Crystal	Symmetry	Theory	Lowest optical phonon at the zone centre (negative if imaginary) [cm⁻¹]
RuCu₂Al₃	#164	SevenNet-l3i5 (machine-learned potential)	112.1